According to DFT-HSE06, substitutional Pt on the Ga site in 3C-gallium phosphide (charge -2, spin 1/2, about Cs symmetry, nucleus: Pt with 4 P at 2.32 to 2.33 Å, part of the defect and with the most spin) (remark: transition-metal guests' couplings missed their lab check; much of the isotropic part may be the PAW potential's error; the orbital term is left out, and may be large) has a ¹⁹⁵Pt principal hyperfine coupling constant (smallest in magnitude) of 325 MHz, a principal component of A(¹⁹⁵Pt) with the middle absolute value of -436 MHz, a principal component of A(¹⁹⁵Pt) with the largest absolute value of -535 MHz and a ¹⁹⁵Pt isotropic hyperfine coupling, core-polarization part of -567 MHz.
At the DFT-HSE06 level, a substitutional Pt dopant in diamond (carbon) (charge -1, spin 3/2, about Td symmetry, nucleus: Pt with 4 C at 1.88 Å, part of the defect and with the most spin) (remark: transition-metal guests' couplings missed their lab check; much of the isotropic part may be the PAW potential's error; the orbital term is left out, and may be large) shows a ¹⁹⁵Pt principal hyperfine coupling constant (smallest in magnitude) of -631 MHz, a principal component of A(¹⁹⁵Pt) with the middle absolute value of -631 MHz, a principal component of A(¹⁹⁵Pt) with the largest absolute value of -631 MHz and a ¹⁹⁵Pt isotropic hyperfine coupling, core-polarization part of -338 MHz.